Computed values

Ruddlesden–Popper Nd₂Ti₂O₅S₂, N substitutional on O (N_O), Wyckoff site 8g, x = 0, y = 0.5, z = 0.1 | r²SCAN with HSE06 band edges (remark: 4f levels left out) | (−1/0) CTL above the VBM: 0.00 eV | (−1/0) CTL below the CBM: 2.03 eV
ZnGa2S4 in P-42m, interstitial S | r²SCAN with HSE06 band edges | no. of unpaired e⁻ (charge +2): 0.00 | no. of unpaired e⁻ (charge +1): 1 | no. of unpaired e⁻ (charge 0): 0.00
Si, N–Ge complex (N_Si–Ge_Si) | HSE06 | E_bind (energy cost of separating the pair) for p-type limit, EF = Ev: 0.02 eV | E_bind (energy cost of separating the pair) for EF = Ev + Eg/2: 0.16 eV | E_bind (energy cost of separating the pair) for n-type limit, EF = Ec: 0.21 eV | E_bind (energy cost of separating the pair) for neutral pair from neutral constituents: 0.16 eV
RbH₂SeI in Pmma, no. 51 | r²SCAN+rVV10 | exfoliation energy (E_exf): 13.0 meV/Å^2 | E_exfol/atom: 69 meV per atom | ionization potential (IP) of the isolated layer: 5.47 eV | electron affinity of the monolayer: 1.28 eV
NiB in I4₁/amd, no. 141, (101) slab, Ni-terminated, with B and Ni beneath | r2SCAN | outward displacement of the outermost Ni atoms relative to the slab centre: -0.22 angstrom
HgBeSe2 in I-42d, La on Hg's site | HSE06 (remark: further charges may be stable) | (0/+1) CTL above the VBM: 1.86 eV | (0/+1) CTL below the CBM: 0.00 eV
MgCd₃Te₄ in P4̄3m, no. 215, (110) slab, Cd₂Te₂-terminated, with MgCdTe₂ beneath, from the bulk band edges | r²SCAN+rVV10 | ionization potential (IP): 5.75 eV
dittmarite-type NH₄CoPO₄·H₂O, (110) slab, H-terminated, with a half layer of H, O and O beneath, from the bulk band edges | HSE06 | ionization potential (IP): 5.86 eV
brownmillerite Sr2In2O5 in Ima2, Li on Sr's site | r²SCAN with HSE06 band edges (remark: further charges may be stable) | FWHM at 300 K of the luminescence from electron capture by a centre of charge 0: 0.56 eV
Y₃WO₇ in C222₁, no. 20, (110) slab, terminated by a half layer of O, with 3 O beneath, from the bulk band edges | HSE06 | E_vac − E_CBM: 3.32 eV
LiCaYBr₆ in P3̄1c, no. 163, Mg substitutional on Y (Mg_Y), in the growth environment that most promotes this defect | r²SCAN+rVV10 with HSE06 band edges (remark: further charges may be stable) | formation energy for EF in the middle of the band gap: 0.39 eV
CuAl₃As₂Se₂ in P4̄m2, no. 115, Al-on-Cu antisite (Al_Cu) | HSE06 (remark: further charges may be stable) | (0/+2) CTL above the VBM: 1.53 eV | (0/+2) CTL below the CBM: 0.50 eV
Li₄Ba in P6₃/mmc, no. 194, (0001) slab, Li-terminated, with 3 Li beneath and, on the other side, terminated by 3 Li, with Li beneath | r2SCAN | average surface energy of the two slab faces: 0.46 J/m^2 | directionally averaged mean tensile surface stress f: 0.1 N/m
ZnSe, C diffusing interstitially, charge state 0, unpaired electrons: 2 | RPA+ on r²SCAN's orbitals (remark: If the spin changes on the way, to 0 unpaired electrons, the barrier in r2SCAN could be as low as 0.99 eV; If the spin changes on the way, to 0 unpaired electrons, the barrier in HSE06 could be as low as 0.88 eV; In r2SCAN, in the smaller cell, this record's own spin lies at only 0.86 eV at the highest saddle of the path with 0 unpaired electrons; this method missed its lab check) | Em (3D): 1.31 eV
PX-phase PbTiO₃, neutral vacant Pb site (Va_Pb), μ_Pb at the Pb-rich limit | r2SCAN | change in net magnetisation: 0.0 μB
AgCr₅S₈ in P2₁/m, no. 11, (001) slab, Ag-terminated, with 2 S beneath | r2SCAN | γ_surf: 0.42 J/m^2